Relaxed structures from a DFT study of Si on Hf's site next to Ti on Hf's site in HfSiO4 (I41/amd)

They can include metastable forms and reference structures, such as a clean host or a free molecule. Learned potentials proposed many of the starting structures, and made any amorphous part.

A periodic cell (Hf28O120Si31Ti, charge +1, net moment 1 μB), relaxed in HSE06:
180
Lattice="9.8859 3.2953 8.9375 3.2953 -9.8859 -8.9375 -3.2953 9.8859 -8.9375" pbc="T T T"
O 0.004 1.209 -15.971
Si 0.003 -0.003 -14.89
O 1.254 -3.299 -14.534
O 1.213 -0.021 -13.811
Hf 3.29 -0.028 -13.356
Si -0.024 3.287 -13.414
O 3.285 2.079 -13.012
O 3.204 -1.957 -12.783
O -0.016 4.508 -12.35
O -0.017 2.083 -12.332
Hf 0.001 -0.004 -11.914
Si 3.29 3.29 -11.926
Si 3.251 -3.181 -11.822
O 2.065 0.096 -11.458
O 4.512 0.069 -11.474
O -2.075 6.586 -11.516
O 4.505 3.299 -10.85
O 2.055 -3.312 -10.755
O 4.484 -3.277 -10.788
O 2.082 3.303 -10.839
Si 3.316 -6.588 -10.41
Si 3.293 0.039 -10.404
Hf -0.009 3.295 -10.438
Hf 6.592 3.282 -10.431
O 0.044 5.381 -10.067
O 6.609 -1.218 -10.025
O -0.02 1.243 -9.994
O 6.618 1.21 -10.005
O 3.28 -7.807 -9.345
O 3.31 -5.383 -9.33
O 3.286 -1.186 -9.34
O 3.304 1.24 -9.313
O 3.36 5.414 -9.337
Si 0.097 6.59 -9.026
Hf 3.288 -3.282 -8.896
Si -0.001 0.027 -8.93
Si 6.626 -0.008 -8.934
Hf 3.294 3.322 -8.938
Hf -3.29 9.87 -8.927
O 1.199 -3.288 -8.49
O 5.38 -3.304 -8.514
O 5.379 3.315 -8.53
O 7.806 3.298 -8.524
O 1.215 3.41 -8.515
O 5.378 -6.631 -7.854
O 5.405 -0.004 -7.862
O 7.839 -0.014 -7.852
O 1.335 6.581 -7.91
O 1.208 0.047 -7.846
O -1.007 6.579 -7.822
Ti 3.483 6.595 -7.588
Si 6.59 3.304 -7.451
Hf 3.284 -6.597 -7.445
Si 6.599 -3.32 -7.447
Hf 3.315 0.041 -7.44
Si 0.008 3.49 -7.435
O 3.283 4.628 -7.062
O 3.29 -4.504 -7.026
O 3.295 -2.062 -7.027
O 9.884 2.085 -7.034
O 3.296 2.172 -7.039
Si 0.298 6.599 -6.516
O 6.595 -4.543 -6.376
O 6.604 -2.107 -6.368
O 6.592 2.095 -6.37
O -0.003 2.264 -6.359
O 6.565 4.529 -6.382
O 0.058 4.796 -6.39
O 0.083 8.369 -6.431
Hf 6.582 -6.646 -5.967
Si 3.29 -3.282 -5.961
Hf 0 0.025 -5.978
Hf 6.624 -0.006 -5.965
Si 3.293 3.4 -5.977
Hf 6.555 6.596 -5.928
O 4.199 6.594 -5.666
O 4.483 -6.61 -5.557
O 4.514 0.029 -5.56
O 2.083 0.05 -5.555
O 8.704 0.004 -5.536
O 8.634 6.587 -5.544
O 1.595 6.54 -5.394
O 2.071 -3.29 -4.894
O 4.504 -3.291 -4.886
O 8.692 -3.31 -4.885
O 8.668 3.308 -4.883
O 2.068 3.37 -4.905
O 4.497 3.358 -4.89
O 2.068 9.826 -4.892
Hf 6.601 -3.308 -4.489
Si 3.302 0.03 -4.482
Si 9.965 0.004 -4.491
Hf 0.014 3.257 -4.452
Hf 6.587 3.289 -4.474
Si 3.006 6.589 -4.535
O 6.583 -5.391 -4.073
O 6.593 -1.217 -4.066
O -0.008 1.219 -4.067
O 6.588 1.213 -4.06
O 6.527 5.392 -4.076
O 6.536 7.794 -4.071
O -0.154 5.31 -3.798
O 9.899 -5.383 -3.401
O 3.291 -1.192 -3.416
O 9.918 -1.205 -3.392
O 3.3 1.24 -3.406
O 9.917 1.209 -3.384
O 3.166 5.391 -3.432
O 3.161 7.791 -3.44
Hf 3.299 -3.287 -3.026
Hf 9.887 -3.282 -2.998
Si 0.003 0 -2.979
Si 6.589 -0.005 -2.99
Hf 3.301 3.316 -2.991
Si 6.555 6.59 -2.978
Hf 3.286 9.869 -2.984
O 5.394 -3.296 -2.567
O 7.819 -3.294 -2.589
O 11.99 -3.256 -2.563
O 1.222 3.254 -2.561
O 5.375 3.298 -2.567
O 7.797 3.301 -2.568
O 5.388 9.884 -2.557
O 1.219 0.019 -1.908
O 5.378 -0.011 -1.907
O 7.794 -0.007 -1.906
O 5.345 6.596 -1.91
O 7.782 6.582 -1.916
Si 6.618 -3.29 -1.511
Hf 3.297 0.01 -1.498
Hf 9.861 0.013 -1.483
Si 6.588 3.294 -1.487
Hf 3.271 6.589 -1.501
Si 6.611 9.881 -1.482
O 9.893 -4.504 -1.083
O 3.342 -2.081 -1.124
O 9.867 -2.076 -1.073
O 3.301 2.065 -1.07
O 9.88 2.102 -1.062
O 3.294 4.496 -1.078
O 6.65 -2.108 -0.397
O 6.589 2.077 -0.409
O 6.586 4.501 -0.406
O 6.643 8.673 -0.402
O 6.651 11.088 -0.4
Si 9.891 -3.293 -0.016
Hf 6.58 -0.011 -0.002
Si 3.294 3.277 0.001
Hf 6.586 6.591 0.007
O 2.093 -0.11 0.425
O 4.51 -0.094 0.414
O 8.657 -0.002 0.419
O 4.511 6.576 0.411
O 8.68 6.703 0.426
O 8.636 -3.293 1.062
O 11.058 -3.285 1.099
O 4.499 3.251 1.088
O 8.678 3.318 1.093
Si 3.308 -0.192 1.502
Si 9.864 0.01 1.502
Hf 6.587 3.27 1.497
Hf 6.653 9.88 1.541
O 6.565 -1.323 1.884
O 6.584 1.137 1.896
O 6.606 5.36 1.904
O 6.592 7.787 1.899
O 9.84 -1.214 2.572
O 3.286 1.018 2.586
O 9.867 1.229 2.575
Si 6.577 -0.089 2.968
Si 6.608 6.578 2.975
O 5.377 3.261 3.387
O 7.804 3.288 3.388
O 7.788 -0.044 4.052
O 7.825 6.603 4.051
Hf 9.869 0.012 4.475
Si 6.59 3.282 4.467
O 9.893 2.098 4.871
O 6.591 2.069 5.542
O 8.679 3.289 7.033

A periodic cell (Hf28O120Si31Ti, charge +1, net moment 1 μB), relaxed in HSE06:
180
Lattice="9.8859 3.2953 8.9375 3.2953 -9.8859 -8.9375 -3.2953 9.8859 -8.9375" pbc="T T T"
O -0.007 1.205 -15.975
Si 0.001 -0.007 -14.895
O 1.204 0.004 -13.81
Hf 3.276 -0.012 -13.351
Si -0.011 3.293 -13.409
O 3.288 2.092 -13.012
O 3.147 -1.879 -12.675
O -0.027 2.086 -12.333
O -0.014 4.511 -12.343
Hf 0.008 0 -11.917
Si 3.288 3.295 -11.919
Si 3.267 -3.181 -11.819
O 4.511 0.101 -11.465
O -2.077 6.582 -11.511
O 2.051 0.16 -11.442
O 4.486 -3.254 -10.757
O 2.076 3.3 -10.836
O 4.501 3.305 -10.842
O 2.071 -3.357 -10.747
Si 3.308 -6.595 -10.416
Si 3.286 0.049 -10.403
Hf -0.013 3.293 -10.431
Hf 6.588 3.284 -10.427
O 6.614 -1.217 -10.021
O -0.035 1.237 -9.997
O 6.621 1.21 -10.002
O 0.071 5.38 -10.03
O 3.281 -7.809 -9.34
O 3.316 -5.393 -9.328
O 3.277 -1.183 -9.343
O 3.311 1.238 -9.297
O 3.315 5.416 -9.337
Si 0.125 6.583 -8.966
Hf 3.288 -3.285 -8.898
Si -0.002 0.019 -8.934
Si 6.617 -0.007 -8.934
Hf 3.284 3.313 -8.928
Hf -3.288 9.878 -8.936
O 1.197 -3.286 -8.493
O 5.384 -3.306 -8.5
O 5.377 3.304 -8.526
O 7.808 3.289 -8.521
O 1.197 3.377 -8.509
O 5.384 -6.633 -7.854
O -1.095 6.576 -7.864
O 1.207 0.038 -7.849
O 5.413 -0.01 -7.847
O 7.835 -0.012 -7.846
O 1.253 6.573 -7.756
O 5.32 6.593 -7.834
Ti 3.406 6.593 -7.597
Hf 3.299 -6.597 -7.458
Si 6.59 3.297 -7.452
Si 6.605 -3.318 -7.441
Hf 3.316 0.032 -7.439
Si -0.022 3.446 -7.44
O 3.266 4.588 -7.091
O 3.286 -4.51 -7.022
O 3.295 -2.069 -7.026
O 3.299 2.146 -7.025
O 9.918 2.071 -7.034
O 6.6 -4.539 -6.369
O 6.623 -2.1 -6.366
O 6.601 2.087 -6.369
O -0.011 2.224 -6.361
O 6.568 4.524 -6.384
O -0.065 4.727 -6.395
Si -0.077 6.575 -6.374
O -0.017 8.4 -6.396
Hf 6.59 -6.647 -5.964
Si 3.289 -3.287 -5.957
Hf 0.006 0.033 -5.973
Hf 6.646 -0.009 -5.951
Si 3.287 3.387 -5.98
Hf 6.621 6.596 -5.944
O 3.891 6.593 -5.706
O 4.488 -6.606 -5.556
O 2.1 0.03 -5.552
O 8.881 0 -5.568
O -1.78 6.583 -5.581
O 4.541 0.012 -5.547
O 8.647 6.59 -5.548
O 1.285 6.459 -5.185
O 2.071 -3.295 -4.888
O 4.506 -3.289 -4.884
O 8.695 -3.298 -4.885
O 8.665 3.296 -4.891
O 2.062 3.366 -4.911
O 4.493 3.362 -4.891
O 2.054 9.821 -4.901
Hf 6.604 -3.312 -4.487
Si 3.318 0.016 -4.477
Si 10.127 0.003 -4.506
Hf 0.005 3.284 -4.455
Hf 6.584 3.289 -4.476
Si 2.822 6.566 -4.487
O 6.584 -5.384 -4.064
O 6.635 -1.211 -4.075
O 0.004 1.222 -4.071
O 6.627 1.205 -4.07
O 6.517 5.397 -4.095
O 6.52 7.79 -4.093
O -0.003 5.35 -3.831
O 9.897 -5.383 -3.394
O 3.3 -1.201 -3.4
O 10.024 -1.21 -3.422
O 3.31 1.231 -3.405
O 10.013 1.208 -3.412
O 3.104 5.379 -3.407
O 3.071 7.783 -3.427
Hf 3.303 -3.289 -3.003
Hf 9.897 -3.289 -2.993
Si 0.007 0.008 -2.982
Si 6.616 -0.006 -2.988
Hf 3.29 3.304 -2.988
Si 6.539 6.593 -2.991
Hf 3.268 9.865 -2.99
O 5.396 -3.289 -2.581
O 7.82 -3.291 -2.582
O 11.982 -3.281 -2.56
O 1.221 3.235 -2.556
O 5.375 3.293 -2.575
O 7.797 3.298 -2.576
O 5.377 9.877 -2.58
O 1.222 0.01 -1.907
O 5.397 -0.01 -1.913
O 7.826 -0.012 -1.917
O 5.327 6.592 -1.927
O 7.767 6.592 -1.93
Si 6.608 -3.29 -1.515
Hf 3.305 -0.001 -1.487
Hf 9.892 0.008 -1.485
Si 6.588 3.289 -1.493
Hf 3.257 6.584 -1.488
Si 6.592 9.879 -1.504
O 9.868 -4.506 -1.065
O 3.372 -2.093 -1.087
O 9.844 -2.08 -1.07
O 3.309 2.059 -1.069
O 9.884 2.097 -1.074
O 3.299 4.49 -1.073
O 6.611 -2.11 -0.399
O 6.59 2.076 -0.413
O 6.582 4.501 -0.415
O 6.602 8.672 -0.419
O 6.612 11.084 -0.417
Si 9.853 -3.292 0
Hf 6.58 -0.009 0.004
Si 3.301 3.271 0.002
Hf 6.581 6.58 -0.007
O 2.087 -0.1 0.418
O 4.5 -0.092 0.426
O 8.657 0.003 0.416
O 4.514 6.58 0.415
O 8.664 6.664 0.402
O 11.051 -3.283 1.094
O 4.505 3.253 1.089
O 8.676 3.309 1.09
Si 3.289 -0.183 1.513
Si 9.86 0.012 1.499
Hf 6.591 3.272 1.498
Hf 6.622 9.878 1.465
O 6.549 -1.287 1.85
O 6.581 1.156 1.901
O 6.598 5.369 1.898
O 6.624 7.801 1.896
O 9.844 -1.216 2.565
O 3.283 1.043 2.58
O 9.864 1.226 2.578
Si 6.566 -0.083 2.96
Si 6.609 6.585 2.971
O 5.38 3.271 3.39
O 7.807 3.294 3.39
O 7.776 -0.056 4.047
O 7.822 6.591 4.052
Hf 9.864 0.018 4.463
Si 6.593 3.284 4.47
O 9.892 2.098 4.874
O 6.589 2.068 5.541
O 8.68 3.3 7.031

A periodic cell (Hf28O120Si31Ti), relaxed in HSE06:
180
Lattice="9.8859 3.2953 8.9375 3.2953 -9.8859 -8.9375 -3.2953 9.8859 -8.9375" pbc="T T T"
O -0.004 1.215 -15.966
Si 0.005 0.006 -14.885
O 1.197 -3.292 -14.441
O 1.223 0.005 -13.812
Hf 3.324 0.035 -13.386
Si -0.003 3.358 -13.387
O 3.306 -2.072 -12.972
O 3.309 2.146 -12.993
O -0.002 2.093 -12.347
O -0.01 4.523 -12.279
Si 3.294 -3.287 -11.895
Hf 0.011 0.025 -11.913
Si 3.292 3.382 -11.938
O 2.115 0.022 -11.51
O 4.551 0.017 -11.504
O -1.785 6.678 -11.449
O 4.504 3.348 -10.856
O 2.073 -3.292 -10.837
O 4.515 -3.29 -10.832
O 2.088 3.328 -10.85
Hf 0.001 3.346 -10.483
Si 3.248 -6.596 -10.439
Si 3.329 0.015 -10.43
Hf 6.583 3.296 -10.437
O 0.015 1.238 -10.023
O 6.63 1.21 -10.025
O -0.071 5.507 -10.016
O 3.275 -7.806 -9.356
O 3.274 -5.381 -9.367
O 3.308 -1.204 -9.358
O 3.313 1.224 -9.353
O 3.173 5.391 -9.381
Hf 3.282 3.302 -8.952
Hf 3.311 -3.299 -8.926
Si 0.01 0.028 -8.941
Si 6.608 0.002 -8.942
Hf 9.877 3.302 -8.925
Si -0.031 6.583 -8.803
O 1.214 -3.305 -8.534
O 5.415 -3.289 -8.533
O 1.207 3.34 -8.526
O 5.369 3.281 -8.53
O 7.793 3.294 -8.524
O 5.377 -6.583 -7.864
O 1.221 0.015 -7.852
O 5.392 -0.008 -7.86
O 7.82 0.006 -7.872
O -1.23 6.585 -7.759
O 1.202 6.579 -7.795
Si 6.637 -3.291 -7.471
Hf 3.295 6.58 -7.451
Hf 3.288 -6.581 -7.447
Hf 3.301 -0.036 -7.436
Si -0.003 3.307 -7.445
Si 6.578 3.279 -7.447
O 3.36 -4.518 -7.062
O 3.358 -2.105 -7.066
O 3.282 2.047 -7.018
O 9.883 2.087 -7.026
O 3.299 4.487 -7.033
O 6.689 -4.498 -6.396
O 6.694 -2.088 -6.391
O -0.008 2.086 -6.373
O 6.577 2.066 -6.367
O 6.578 4.491 -6.37
O 0.012 8.685 -6.353
O -0.015 4.507 -6.345
Hf 6.581 -6.56 -5.952
Si 3.395 -3.314 -5.953
Hf 0.005 -0.007 -5.956
Si 3.281 3.266 -5.958
Hf 6.603 6.581 -5.966
Hf 6.578 -0.031 -5.944
Hf -0.005 6.597 -5.886
O 8.68 6.608 -5.56
O 4.503 -6.563 -5.545
O 2.085 -0.127 -5.504
O 4.496 -0.136 -5.495
O 8.658 0.009 -5.537
O 2.091 6.585 -5.527
O 4.52 6.579 -5.544
O 4.768 -3.296 -5.075
O 2.103 -3.297 -5.025
O 8.599 -3.301 -4.882
O 2.07 3.269 -4.873
O 4.489 3.254 -4.87
O 8.674 3.288 -4.877
O 2.124 9.883 -4.868
Ti 6.556 -3.295 -4.625
Hf -0.048 3.287 -4.464
Hf 6.59 3.268 -4.465
Si 3.312 6.578 -4.466
Si 3.284 -0.2 -4.411
Si 9.86 0.007 -4.449
O 6.552 -5.291 -4.092
O 6.558 -1.296 -4.083
O -0.005 1.203 -4.056
O 6.571 1.152 -4.056
O 6.59 5.365 -4.064
O 6.649 7.802 -4.068
O -0.006 5.382 -4.033
O 9.862 -5.377 -3.401
O 9.839 -1.215 -3.385
O 3.283 1.059 -3.37
O 9.868 1.218 -3.373
O 3.3 5.357 -3.397
O 3.324 7.793 -3.39
O 3.272 -1.438 -3.281
Hf 9.767 -3.296 -2.987
Si 6.566 -0.081 -2.993
Si 0.005 -0.01 -2.976
Hf 3.273 3.273 -3.002
Si 6.607 6.586 -2.996
Hf 3.377 9.883 -2.984
O 7.506 -3.3 -2.669
O 11.91 -3.302 -2.571
O 1.176 3.277 -2.575
O 5.365 3.265 -2.571
O 7.796 3.28 -2.572
O 5.587 9.88 -2.596
O 4.955 -3.208 -2.435
Si 3.256 -2.991 -2.377
O 5.351 -0.052 -1.909
O 1.215 -0.005 -1.889
O 7.776 -0.04 -1.909
O 5.391 6.599 -1.925
O 7.804 6.567 -1.904
Si 6.338 -3.283 -1.536
Hf 9.874 0.01 -1.491
Si 6.583 3.28 -1.495
Hf 3.312 6.59 -1.5
Si 6.771 9.902 -1.494
Hf 3.287 0.07 -1.435
O 9.813 -4.503 -1.102
O 9.807 -2.092 -1.097
O 3.28 2.103 -1.089
O 9.897 2.102 -1.073
O 3.29 4.507 -1.095
O 3.342 8.684 -1.092
O 3.224 -2.041 -0.929
O 6.484 -2.091 -0.425
O 6.581 2.067 -0.419
O 6.59 4.497 -0.423
O 6.707 8.682 -0.427
O 6.682 11.104 -0.407
Si 9.849 -3.299 -0.015
Hf 6.591 -0.015 -0.002
Si 3.292 3.317 0
Hf 6.612 6.589 -0.017
O 2.083 0.048 0.446
O 4.502 0.034 0.431
O 8.673 0.001 0.394
O 4.535 6.595 0.371
O 8.677 6.63 0.412
O 11.075 -3.304 1.05
O 8.645 -3.313 1.066
O 4.51 3.292 1.062
O 8.678 3.313 1.069
Si 3.299 0.023 1.522
Si 9.886 -0.004 1.474
Hf 6.593 3.29 1.486
Hf 6.573 9.885 1.513
O 6.612 -1.22 1.904
O 6.618 1.204 1.908
O 6.577 5.379 1.898
O 6.553 7.806 1.906
O 9.867 -1.225 2.538
O 9.866 1.213 2.543
O 3.31 1.23 2.597
Si 6.634 -0.007 2.989
Si 6.532 6.589 2.98
O 5.382 3.29 3.386
O 7.81 3.295 3.392
O 7.849 -0.01 4.069
O 7.736 6.594 4.069
Hf 10.019 -0.004 4.409
Si 6.592 3.293 4.462
O 9.916 2.073 4.885
O 6.614 2.083 5.545
O 8.675 3.292 7.035

A periodic cell (Hf28O120Si31Ti, charge -1, net moment 1 μB), relaxed in HSE06:
180
Lattice="9.8859 3.2953 8.9375 3.2953 -9.8859 -8.9375 -3.2953 9.8859 -8.9375" pbc="T T T"
O -0.01 1.213 -15.965
Si 0.001 0.003 -14.889
O 1.195 -3.297 -14.457
O 1.216 -0.002 -13.812
Hf 3.315 0.013 -13.388
Si -0.001 3.352 -13.395
O 3.295 -2.086 -12.977
O 3.313 2.093 -12.98
O 0.001 2.088 -12.353
O 0 4.511 -12.286
Si 3.284 -3.3 -11.901
Hf 0.009 0.028 -11.912
Si 3.303 3.312 -11.917
O 2.111 0.008 -11.505
O 4.549 0.001 -11.498
O -1.774 6.677 -11.454
O 2.062 -3.297 -10.842
O 4.506 -3.296 -10.841
O 2.097 3.292 -10.836
O 4.519 3.314 -10.842
Hf 0.005 3.367 -10.49
Si 3.265 -6.605 -10.446
Si 3.326 0.005 -10.427
Hf 6.61 3.293 -10.434
O 0.016 1.248 -10.024
O 6.633 1.208 -10.026
O -0.003 5.54 -10.05
O 3.279 -7.806 -9.357
O 3.279 -5.385 -9.389
O 3.306 -1.212 -9.359
O 3.313 1.215 -9.352
O 3.174 5.383 -9.364
Hf 3.288 -3.306 -8.938
Si 0.008 0.038 -8.942
Si 6.611 0.001 -8.941
Hf 3.29 3.287 -8.941
Si -0.005 6.644 -8.854
O 1.18 -3.301 -8.541
O 5.396 -3.286 -8.536
O 1.212 3.343 -8.529
O 5.381 3.288 -8.529
O 7.807 3.295 -8.532
O 5.378 -6.589 -7.865
O 1.218 0.018 -7.855
O 5.392 0 -7.864
O 7.825 0.009 -7.875
O -1.214 6.616 -7.804
O 1.205 6.611 -7.805
Hf 3.288 -6.589 -7.46
Si 6.616 -3.289 -7.47
Si 0 3.313 -7.454
Si 6.594 3.288 -7.452
Hf 3.299 -0.048 -7.424
Hf 3.291 6.583 -7.438
O 3.291 -4.533 -7.118
O 3.288 -2.116 -7.086
O 3.287 2.05 -7.03
O 9.88 2.08 -7.023
O 3.301 4.485 -7.025
O 6.679 -4.518 -6.42
O 6.657 -2.07 -6.403
O -0.004 2.09 -6.382
O 6.59 2.074 -6.374
O -0.004 4.513 -6.357
O 6.586 4.499 -6.374
O 0.006 8.683 -6.342
Hf 6.583 -6.576 -5.955
Si 3.292 -3.342 -5.99
Hf 0.02 -0.008 -5.952
Si 3.29 3.259 -5.958
Hf 6.598 6.592 -5.968
Hf 6.566 -0.01 -5.943
Hf -0.007 6.596 -5.907
O 4.503 -6.571 -5.554
O 8.676 6.608 -5.56
O 2.092 -0.125 -5.511
O 4.492 -0.123 -5.514
O 8.651 0.007 -5.535
O 2.085 6.574 -5.525
O 4.512 6.566 -5.543
O 1.967 -3.374 -5.122
O 4.617 -3.37 -5.123
O 8.652 -3.295 -4.866
O 2.078 3.25 -4.879
O 4.498 3.241 -4.875
O 8.672 3.291 -4.877
O 2.109 9.88 -4.865
Hf 6.503 -3.29 -4.528
Si 9.858 0.007 -4.456
Hf -0.024 3.281 -4.471
Hf 6.59 3.288 -4.467
Si 3.307 6.558 -4.46
Si 3.291 -0.236 -4.392
O 6.565 -5.367 -4.062
O 0.022 1.201 -4.055
O 6.588 5.375 -4.063
O 6.624 7.804 -4.073
O 6.529 -1.215 -4.048
O 6.549 1.206 -4.049
O -0.011 5.372 -4.04
O 3.295 -1.616 -3.503
O 9.877 -5.38 -3.394
O 9.845 -1.211 -3.385
O 3.29 1.011 -3.352
O 9.866 1.219 -3.381
O 3.298 5.337 -3.394
O 3.318 7.782 -3.392
Hf 9.81 -3.295 -2.981
Si 0.059 -0.007 -2.963
Si 6.514 -0.003 -2.961
Hf 3.284 3.213 -2.997
Si 6.6 6.595 -2.995
Hf 3.367 9.876 -2.978
O 7.595 -3.301 -2.585
O 11.926 -3.313 -2.576
O 1.187 3.272 -2.583
O 5.371 3.288 -2.568
O 7.799 3.298 -2.566
O 5.581 9.879 -2.586
O 5.066 -3.211 -2.514
Si 3.294 -2.924 -2.434
O 1.255 0 -1.865
O 5.318 0 -1.863
O 7.755 -0.002 -1.911
O 5.388 6.605 -1.92
O 7.803 6.579 -1.909
Si 6.387 -3.283 -1.501
Hf 9.851 0.016 -1.492
Si 6.585 3.298 -1.491
Hf 3.302 6.581 -1.499
Si 6.791 9.904 -1.506
Ti 3.289 0.183 -1.313
O 9.842 -4.506 -1.097
O 9.821 -2.089 -1.094
O 3.284 2.141 -1.108
O 9.891 2.111 -1.075
O 3.296 4.528 -1.078
O 3.338 8.683 -1.092
O 3.291 -1.998 -1.002
O 6.489 -2.087 -0.407
O 6.586 2.091 -0.408
O 6.588 4.516 -0.419
O 6.713 8.685 -0.432
O 6.683 11.099 -0.411
Si 9.851 -3.299 -0.014
Hf 0.028 0.001 -0.002
Hf 6.551 0 -0.006
Si 3.296 3.326 0.001
Hf 6.605 6.6 -0.015
O 8.645 0.009 0.376
O 4.526 6.611 0.38
O 8.68 6.646 0.403
O 2.073 0.04 0.475
O 4.512 0.042 0.475
O 8.64 -3.325 1.057
O 11.072 -3.3 1.054
O 4.513 3.285 1.07
O 8.676 3.329 1.066
Si 3.294 0.021 1.528
Si 9.848 -0.002 1.466
Hf 6.597 3.296 1.491
Hf 6.582 9.891 1.497
O 6.605 -1.221 1.916
O 6.613 1.213 1.919
O 6.587 5.386 1.9
O 6.568 7.811 1.905
O 9.787 -1.234 2.513
O 9.814 1.221 2.531
O 3.3 1.226 2.61
Si 6.615 -0.005 2.991
Si 6.564 6.595 2.982
O 5.386 3.29 3.396
O 7.816 3.302 3.396
O 7.823 -0.007 4.079
O 7.777 6.596 4.059
Hf 9.967 0 4.407
Si 6.601 3.292 4.467
O 9.935 2.077 4.888
O 6.62 2.079 5.547
O 8.702 3.29 7.028

A periodic cell (Hf28O120Si31Ti, charge +1, net moment 1 μB), relaxed in DD-r2SCAN (26.9% exact exchange):
180
Lattice="9.8282 3.2761 8.9057 3.2761 -9.8282 -8.9057 -3.2761 9.8282 -8.9057" pbc="T T T"
O -0.013 1.2 -15.914
O 1.197 0.007 -13.765
Si -0.028 3.275 -13.363
Hf 3.256 -0.005 -13.308
O 3.263 2.081 -12.962
O 3.125 -1.871 -12.642
O -0.033 2.073 -12.292
O -0.022 4.487 -12.302
Hf 0.005 0.002 -11.875
Si 3.264 3.278 -11.877
Si 3.245 -3.144 -11.768
O -2.064 6.542 -11.466
O 4.483 0.097 -11.422
O 2.037 0.157 -11.399
O 2.058 3.282 -10.801
O 4.473 3.287 -10.809
O 2.056 -3.332 -10.711
O 4.461 -3.233 -10.727
Si 3.285 -6.555 -10.377
Si 3.266 0.051 -10.366
Hf -0.017 3.276 -10.394
Hf 6.546 3.264 -10.391
O 6.574 -1.211 -9.982
O -0.037 1.233 -9.957
O 6.581 1.205 -9.961
O 0.069 5.349 -9.989
O 3.253 -7.764 -9.311
O 3.291 -5.356 -9.299
O 3.257 -1.178 -9.315
O 3.291 1.234 -9.268
O 3.292 5.383 -9.307
Hf 3.267 -3.265 -8.862
Si -0.004 0.019 -8.902
Si 6.581 -0.008 -8.901
Hf 3.261 3.298 -8.897
Si 0.124 6.546 -8.933
Hf -3.272 9.821 -8.902
O 1.188 -3.268 -8.458
O 5.348 -3.285 -8.468
O 5.34 3.288 -8.492
O 7.76 3.271 -8.486
O 1.191 3.36 -8.472
O 5.341 -6.592 -7.83
O 1.201 0.037 -7.825
O 5.381 -0.01 -7.823
O 7.795 -0.012 -7.823
O -1.078 6.538 -7.828
O 1.257 6.538 -7.74
Ti 3.378 6.555 -7.562
Hf 3.263 -6.557 -7.426
Si 6.563 -3.298 -7.415
Hf 3.298 0.035 -7.411
Si 6.547 3.278 -7.425
Si -0.021 3.429 -7.409
O 3.239 4.572 -7.053
O 3.262 -4.482 -6.993
O 3.274 -2.053 -6.997
O 3.277 2.137 -6.997
O 9.861 2.058 -7.004
O 6.557 -4.513 -6.352
O 6.56 2.073 -6.35
O 6.521 4.498 -6.364
O -0.053 4.702 -6.366
O -0.012 8.356 -6.377
O 6.582 -2.085 -6.348
O -0.012 2.205 -6.343
Si -0.044 6.543 -6.342
Hf 0.004 0.028 -5.955
Si 3.264 3.37 -5.957
Hf 6.541 -6.606 -5.944
Si 3.267 -3.265 -5.934
Hf 6.614 -0.008 -5.93
Si 9.827 3.271 -5.936
Hf 6.537 6.557 -5.921
O 3.933 6.552 -5.671
O -1.76 6.547 -5.552
O 4.45 -6.567 -5.533
O 2.084 0.032 -5.529
O 4.516 0.014 -5.524
O 8.829 0.001 -5.544
O 8.575 6.553 -5.522
O 1.309 6.437 -5.184
O 2.053 -3.274 -4.874
O 4.479 -3.268 -4.87
O 8.64 -3.278 -4.871
O 2.044 3.345 -4.895
O 4.464 3.342 -4.877
O 8.61 3.276 -4.877
O 2.038 9.769 -4.886
Hf 6.562 -3.291 -4.471
Si 3.298 0.018 -4.461
Si 10.072 0.005 -4.491
Hf 6.543 3.27 -4.46
Si 2.821 6.533 -4.487
Hf 0.003 3.243 -4.442
O 6.595 -1.205 -4.057
O -0.001 1.209 -4.052
O 6.588 1.2 -4.051
O 6.471 5.361 -4.072
O 6.473 7.747 -4.07
O 6.539 -5.349 -4.046
O -0.047 5.307 -3.793
O 9.836 -5.35 -3.388
O 3.278 -1.194 -3.393
O 9.966 -1.203 -3.414
O 3.288 1.227 -3.396
O 9.954 1.204 -3.403
O 3.089 5.35 -3.404
O 3.063 7.741 -3.424
Hf 3.281 -3.27 -2.991
Hf 9.835 -3.269 -2.983
Si 0.004 0.001 -2.969
Si 6.575 -0.006 -2.978
Hf 3.27 3.29 -2.977
Si 6.499 6.553 -2.979
Hf 3.249 9.806 -2.979
O 5.36 -3.268 -2.567
O 7.772 -3.271 -2.568
O 11.91 -3.255 -2.551
O 5.34 3.272 -2.56
O 7.75 3.279 -2.562
O 5.343 9.821 -2.562
O 1.211 3.217 -2.544
O 1.213 0.01 -1.903
O 5.361 -0.009 -1.911
O 7.778 -0.012 -1.913
O 5.296 6.553 -1.918
O 7.722 6.553 -1.925
Si 6.567 -3.27 -1.507
Hf 3.283 0.001 -1.483
Hf 9.828 0.008 -1.48
Si 6.547 3.269 -1.487
Hf 3.241 6.547 -1.488
Si 6.555 9.821 -1.496
O 9.81 -4.481 -1.061
O 3.348 -2.077 -1.078
O 9.785 -2.066 -1.064
O 3.283 2.048 -1.062
O 9.823 2.084 -1.065
O 3.274 4.467 -1.066
O 6.57 -2.094 -0.4
O 6.549 2.061 -0.415
O 6.542 4.475 -0.416
O 6.569 8.62 -0.418
O 6.579 11.022 -0.417
Si 9.792 -3.273 -0.002
Hf 6.537 -0.01 0.003
Si 3.273 3.254 0.003
Hf 6.542 6.541 -0.005
O 2.07 -0.095 0.422
O 4.473 -0.088 0.428
O 8.601 0.001 0.419
O 4.488 6.542 0.418
O 8.612 6.629 0.41
O 8.555 -3.274 1.086
O 10.977 -3.263 1.09
O 4.474 3.236 1.081
O 8.622 3.288 1.082
Si 3.268 -0.177 1.507
Si 9.799 0.01 1.494
Hf 6.547 3.251 1.493
Hf 6.595 9.821 1.464
O 6.503 -1.292 1.857
O 6.541 1.146 1.897
O 6.556 5.335 1.896
O 6.586 7.756 1.896
O 9.777 -1.21 2.554
O 3.261 1.046 2.565
O 9.804 1.219 2.563
Si 6.524 -0.084 2.951
Si 6.568 6.545 2.961
O 5.342 3.25 3.381
O 7.759 3.272 3.381
O 7.729 -0.054 4.029
O 7.777 6.549 4.033
Hf 9.804 0.014 4.448
Si 6.55 3.264 4.453
O 9.833 2.079 4.86
O 6.546 2.054 5.518
O 8.625 3.277 7.003
